Simulation summary

Q: What does r2SCAN on HSE06 geometries give for interstitial Ir in α-Al2O3 (space group R-3c) (charge -2, spin 1/2, about C1 symmetry, nucleus: O with 3 Al at 1.81 to 1.92 Å and 1 Ir at 2.31 Å, part of the defect, 2.31 Å from the atom with the most spin) (remark: a lower, rearranged state exists; in a test radical the isotropic part was over 25% off the all-electron value)?
A: The isotropic ¹⁷O hyperfine coupling a is -112 MHz and the axial ¹⁷O hyperfine coupling b (A∥ = a + 2b) is -27.7 MHz.

Q: What does r2SCAN give for a Si-for-Ga substitution adjacent to a Ga vacancy in wurtzite GaN (charge -1, C1 symmetry, local vibrational mode: the 5th highest of 6 found about its light atoms, in a phonon gap) (remark: the defect has a further local mode, which wasn't calculated)?
A: The share of the mode's kinetic energy (on the defect's Si) is 0.39, the share of the mode's kinetic energy (on an N 1.79 Å from the defect's Si) is 0.10, the share of the mode's kinetic energy (on an N 1.80 Å from the defect's Si, the higher in share of 2 such) is 0.09, the share of the mode's kinetic energy (on an N 1.69 Å from the defect's Si) is 0.07, the share of the mode's kinetic energy (on an N 1.80 Å from the defect's Si, the lower in share of 2 such) is 0.04 and the share of the mode's kinetic energy (on a nearby N, the higher in share of 2 such) is 0.04.

Task: estimate the DD-PBE0 on HSE06 geometries result for a N-for-O substitution adjacent to a P-for-Si substitution in hafnon (HfSiO<sub>4</sub>) (charge state +1, total spin 1/2, point group approx. Cs).
Answer: net spin on all the Hf atoms -0.01 electrons, net spin on all the N atoms 0.84 electrons, net spin on all the O atoms 0.16 electrons, net spin on all the P atoms 0.01 electrons and net spin on all the Si atoms 0.00 electrons

Task: estimate the DD-r2SCAN result for an O vacancy adjacent to a H interstitial defect in monoclinic HfO<sub>2</sub> (O site, CN = 3 (Hf), d<sub>avg</sub> = 2.08 Å, M = 0 μB (q = +3), 1 μB (q = +2)) (remark: one charge is never the lowest (negative U); the pair isn't bound at some charges; such barriers missed their lab check, and real ones can be far lower).
Answer: Marcus capture barrier (electron capture at charge +3) 0.34 eV

Q: What does one-shot HSE06 on r2SCAN+rVV10 orbitals and geometries give for a free-standing (001) film of 2 cation layers cut from tetragonal (P42/nmc) Hf0.5Zr0.5O2 (indexed on a 3.6 × 3.6 × 5.2 Å cell, Hf and Zr in alternate planes, with 2 H2O taken up on each face per 26 Å² cell) (remark: the same calculation in r2SCAN+rVV10 missed its lab check; it may have no barrier to the lower form; only metastable)?
A: The surface energy (mean of both faces, relative to the crystal and free H2O at 0 K) is 0.14 J/m².

Q: What does HSE06 give for a Bi-for-Si substitution in low quartz (SiO<sub>2</sub>) (charge 0, spin 1/2, about C1 symmetry, nucleus: Bi with 4 O at 2.02 to 2.11 Å, part of the defect, 2.11 Å from the atom with the most spin)?
A: The net spin on the atom (in its Voronoi cell) is 0.225 electrons, the net s spin on the atom (in its PAW sphere) is 0.194 electrons, the net p spin on the atom (in its PAW sphere) is -0.031 electrons and the net d spin on the atom (in its PAW sphere) is 0.006 electrons.

Q: What does r2SCAN give for the 11 O atoms (those within 4 Å of the defect) at an O vacancy (charge +2; the missing O was bonded to 2 In and 1 Ga; nearest metals Ga at 2.3 Å, In at 2.5 Å, Zn at 2.6 Å, In at 2.9 Å and Zn at 3.2 Å) in melt-quenched amorphous InGaZnO<sub>4</sub> (quench rate 3 K/ps) (remark: not checked against measurements; a learned potential made the glass; includes a lasting rearrangement of the glass; without the cell's charged background, about 0.2 eV higher per unit of positive charge)?
A: The mean initial-state O 1s binding-energy shift (relative to the same atoms without the defect) is 0.28 eV.

Task: estimate the rev-vdW-DF2 result for the surface reaction Al(CH3CH(CH2)CH3)3(ads) + RuCl2(CO)3(ads) → Al(CH3CH(CH2)CH3)3Cl(ads) + RuCl(CO)3(ads) on Al/Ru-terminated RuAl(110) (remark: this method puts whole depositions too far uphill).
Answer: reaction energy (each species adsorbed separately) 0.15 eV

Task: estimate the RPBE at r2SCAN's lattice result for Be on Al's site next to Si on Al's site in wurtzite AlN (space group P63mc) (charge 0, C1 symmetry).
Answer: mean distance from Si to 4 N neighbours (for the defect's Si) 1.782 Å and mean distance from Be to 3 N neighbours (for the defect's Be) 1.794 Å

Task: estimate the PBEsol on r2SCAN geometries result for Ti impurity in MoC (space group P-6m2, No. 187) (Δμ<sub>i</sub> ≤ 0 and vacancy E<sub>f</sub> ≥ 0 as the only bounds on the rich limits, no limits from other compounds) (remark: not checked against measurements).
Answer: equilibrium activation energy of diffusion as an interstitial, from its most stable site (Mo-rich) 9.05 eV and equilibrium activation energy of diffusion as an interstitial, from its most stable site (C-rich) 9.51 eV

Task: estimate the CCSD(T)//ωB97X-D3(BJ) result for the gas-phase ion-pair formation e⁻ + AlMe2(acac) → AlMe(acac)⁺ + CH3⁻ + e⁻ (acac: acetylacetonato) (remark: not checked against measurements).
Answer: thermochemical threshold energy at 0 K 8.62 eV

Q: What does r2SCAN on r2SCAN+rVV10 geometries give for an O atom (in C2F3O2; bonded to C; accepting an H bond from O) of reacted CF3COOH (split into C2F3O2 (on Cu) and H (on O)) on Cu<sub>2</sub>O(111) (clean surface) (areal coverage of 0.81 per square nanometer) (remark: another termination may be more stable; the surface is metastable, as it has a lower form; includes a rearrangement of the slab; other products may be lower)?
A: The Bader charge of O (ground state) is -1.20 e.

Task: estimate the RPBE//rev-vdW-DF2 result for the loss of one Br atom from adsorbed MoBr<sub>4</sub> to the Mo(110) surface, leaving MoBr<sub>3</sub>* and Br*, at a CH<sub>3</sub> precoverage of 7.1 per nm² (in-plane cell area 1.12 nm²) (remark: the reactant is unbound in this method, so this means little).
Answer: activation barrier from the adsorbed reactant 0.36 eV

Task: estimate the HSE06 result for V_O with NH added near the HfO<sub>2</sub>/Si(001) interface (depth 0.3 Å into a-HfO<sub>2</sub> above interface 1, the upper Si(001) face) (remark: one site in one model; one charge is only metastable; the passivant doesn't stay bonded at the defect; its rebonding leaves an atom further out short of a bond; this method missed its lab check).
Answer: transition level above valence band of Si (0/-1) 2.68 eV

Task: estimate the r2SCAN result for an O atom (bonded to 1 Ga and 2 Zn; 2.60 Å from the defect) at interstitial H (charge -1; as H on metal; nearest metals Zn at 1.7 Å, Ga at 1.8 Å, Zn at 2.6 Å, Ga at 2.7 Å and Zn at 2.7 Å) in a-GaZnO (Ga:Zn = 1:1) (remark: such values missed their lab check; a learned potential made the glass; usually not the lowest form at this charge; the sign means little, as η is near 1).
Answer: quadrupole coupling C_Q of ¹⁷O -3.41 MHz and field-gradient asymmetry η 0.94

Task: estimate the HSE06+D3(BJ) result for interstitial H near the interface of amorphous Al2O3 on SnO(001) (4.9 Å inside a-Al<sub>2</sub>O<sub>3</sub> from interface 2, coordinated by 1 O (q = +1) or 2 Al (q = -1)) (remark: one site in one model).
Answer: net spin moment (charge state 0) 1 μB, intrinsic atomic orbital (IAO) charge of the H atom (charge state 0) 0.07 e and largest Hirshfeld spin of one atom, on H (charge state 0) 0.66 μB

Task: estimate the PBEsol on r2SCAN geometries result for Ni<sub>i</sub> diffusion in Ti (space group P6<sub>3</sub>/mmc, No. 194) (remark: not checked against measurements).
Answer: solution energy at the highest saddle (against bulk Ni) 1.23 eV

Task: estimate the HSE06 result for a substitutional Ru dopant in Ge-I (at the measured lattice, charge -1, spin 1/2, about C3v symmetry, nucleus: Ge with 4 Ge at 2.44 to 2.45 Å, 7.94 Å from the atom with the most spin, mean of 3 alike) (remark: sensitive to the k-mesh; rough, as it's sensitive to the k-mesh; the isotropic part lacks core polarization).
Answer: principal ⁷³Ge hyperfine value (smallest in size) -11.6 MHz, principal ⁷³Ge hyperfine value (middle in size) -11.8 MHz and principal ⁷³Ge hyperfine value (largest in size) -12.8 MHz

Task: estimate the r2SCAN result for an O atom (bonded to 4 In at 2.10 to 2.23 Å) in amorphous indium gallium zinc oxide with an atomic ratio of In:Ga:Zn = 1:2:1 (quenched sample no. 5, free of defects) (remark: such values missed their lab check; a learned potential made the glass).
Answer: quadrupole coupling C_Q of ¹⁷O -2.35 MHz and field-gradient asymmetry η 0.49

Q: What does ωB97M-V/SMD//B3LYP-D4 give for the first TS in the Si-Ge bond-breaking reaction of HF<sub>2</sub>⁻(aq) with the SiGe model cluster Si(OH)<sub>3</sub>-Ge(GeH<sub>3</sub>)<sub>3</sub> (3 further explicit waters, etchant at 1 mol/L, associative path; at this point: Si-F forms)?
A: The Si-Ge Wiberg bond order (bond to the leaving group) is 0.85, the intrinsic atomic orbital charge on the central Si is 1.60 e, the intrinsic atomic orbital charge on the leaving Ge is -0.21 e and the Si-F Wiberg bond order (forming bond) is 0.18.

Q: What does PBEsol ΔSCF on r2SCAN+rVV10 geometries give for an Al atom (in C2H5Al; bonded to C, and to 3 O of the surface) of the adsorbed product of the step O-H* + O-AlEt2* → (O)2AlEt* + C2H6 (earlier: AlEt3 monomer binds at O-H and loses Et as C2H6) on Ta<sub>2</sub>O<sub>5</sub> (amorphous, 4.7 surface OH per nm²) (areal coverage of 0.79 per square nanometer) (remark: its lab check passed, but had no case like this; one small patch, and a learned potential made the glass; the surface is metastable, as it has a lower form; its calibration, in a metal, may not carry over; the product may have lower forms)?
A: The core-level Al 2p3/2 binding energy (from the vacuum level of the adsorbate-free surface, calibrated to one measured line) is 78.23 eV.

Task: estimate the HSE06 result for a Hf-for-Ga substitution adjacent to a Li-for-Ga substitution in β-Ga<sub>2</sub>O<sub>3</sub> (charge +1, spin 1, on the Ga site with 4 O at a mean 1.84 Å and the Ga site with 6 O at a mean 2.00 Å, about C1 symmetry, nucleus: Li with 4 O at 1.82 to 1.94 Å, part of the defect, 1.94 Å from the atom with the most spin).
Answer: isotropic ⁷Li hyperfine coupling a -3.15 MHz, axial ⁷Li hyperfine coupling b (A∥ = a + 2b) -1.60 MHz, quadrupole coupling eQVzz/h of ⁷Li 0.17 MHz, net spin on the atom (in its Voronoi cell) -0.004 electrons, net s spin on the atom (in its PAW sphere) -0.001 electrons and net p spin on the atom (in its PAW sphere) -0.002 electrons

Task: estimate the r2SCAN result for Y2O3 (space group Ia-3) (bixbyite-type structure, in shear on (011) along [100], other stresses relaxed).
Answer: strain normal to the plane (at 1.4% shear strain) 0.0 %, strain normal to the plane (at 3.5% shear strain) 0.0 %, strain normal to the plane (at 7% shear strain) -0.1 %, strain normal to the plane (at 10.5% shear strain) -0.1 %, strain normal to the plane (at 14% shear strain) -0.2 % and strain normal to the plane (at 17.5% shear strain) -0.3 %

Task: estimate the r2SCAN+rVV10 result for Mg_S in free-standing monolayer 2H-WS<sub>2</sub> (remark: not checked against measurements).
Answer: formation energy when neutral (from hcp Mg and α-S) 3.50 eV

Q: What does r2SCAN give for the recoil ejection of Cl from the surface of (100)-oriented Si (2×1 reconstruction, starting termination of one H per dimer atom, subsequent HCl uptake of 5.1 nm⁻²) (outermost Cl atom with 1 Cl-Si bond to the surface, recoil along the outward surface normal, 1.18 nm² cell, 0 K)?
A: The length of its Cl-Si bond to the surface (before the kick) is 2.04 Å and the Bader charge of the kicked Cl (before the kick) is -0.73 e.

Task: estimate the HSE06 result for Al_Zr near the a-ZrO<sub>2</sub>/a-Al<sub>2</sub>O<sub>3</sub> interface (at a depth of 0.7 Å in amorphous ZrO<sub>2</sub> from interface 1, 7-fold coordinated by O) (remark: one site in one model; includes a wider rearrangement of the stack; involves a charge at which the stack's own anions bond to each other; this method missed its lab check).
Answer: transition level above valence band of amorphous ZrO2 (+1/-1) 1.40 eV, transition level below conduction band of amorphous ZrO2 (+1/-1) 3.66 eV, transition level above valence band of amorphous Al2O3 (+1/-1) 1.45 eV and transition level below conduction band of amorphous Al2O3 (+1/-1) 3.99 eV

Task: estimate the r2SCAN result for an O atom (bonded to 4 Zn at 1.92 to 2.04 Å) in a-GaZnO (Ga:Zn = 1:5) (quenched sample no. 5, free of defects) (remark: such values missed their lab check; a learned potential made the glass).
Answer: quadrupole coupling C_Q of ¹⁷O 2.96 MHz and field-gradient asymmetry η 0.35

Task: estimate the LAK on r2SCAN geometries result for heavily doped ZnSe (F-43m) with 1.56% substitution of Zn by Al ([Al] = 3.4×10²⁰ cm⁻³) (periodically doped with neutral impurities, r2SCAN cell parameters from before doping, excluding SOC) (remark: not checked against measurements).
Answer: number of free electrons per dopant 1

Q: What does LAK on r2SCAN geometries give for c-Ge (Fd-3m) at a substitutional Cd doping level of 3.4×10²⁰ cm⁻³ (atomic fraction 0.781%) (periodic neutral impurities, r2SCAN lattice of the undoped host, spin-orbit coupling neglected, conduction band minimum taken at the L point) (remark: not checked against measurements; its carriers are neither clearly free nor bound)?
A: The shift on doping of the lowest level into which the conduction band edge splits is 0.023 eV, the spectral weight of the lowest level into which the conduction band edge splits is 84 %, the shift on doping of the second-lowest level into which the conduction band edge splits is 0.119 eV and the spectral weight of the second-lowest level into which the conduction band edge splits is 12 %.

Q: What does G0W0@ωB97X-D3(BJ)//ωB97X-D3(BJ) give for gaseous GaCl3(OH2) (name: aquatrichlorogallium) (remark: not checked against measurements)?
A: The binding energy of occupied level 2 (counted from the highest, with levels of like energy grouped) is 11.9 eV, the binding energy of occupied level 3 (counted from the highest, with levels of like energy grouped) is 12.2 eV, the binding energy of occupied level 4 (counted from the highest, with levels of like energy grouped) is 13.3 eV, the binding energy of occupied level 5 (counted from the highest, with levels of like energy grouped) is 14.8 eV, the binding energy of occupied level 6 (counted from the highest, with levels of like energy grouped) is 16.2 eV and the binding energy of occupied level 7 (counted from the highest, with levels of like energy grouped) is 18.3 eV.

Q: What does r2SCAN give for an O atom (bonded to 3 Ga at 1.84 to 1.90 Å) in a-InGaO (In:Ga = 1:2) (quenched sample no. 4, free of defects) (remark: such values missed their lab check; a learned potential made the glass)?
A: The quadrupole coupling C_Q of ¹⁷O is 5.12 MHz and the field-gradient asymmetry η is 0.60.

Q: What does B3LYP-D4/C-PCM with no outer waters give for the aqueous species Ge(C<sub>2</sub>H<sub>4</sub>O<sub>2</sub>)(OH)(H<sub>2</sub>O)⁺ (distorted trigonal pyramidal, singlet, ligand bound by 1 carboxyl O, protonated at carboxyl O; ligand, in any protonation state: acetate)?
A: The bond length from Ge to the ligand's carboxyl O is 2.058 Å, the bond length from Ge to hydroxide is 1.874 Å and the bond length from Ge to water is 2.101 Å.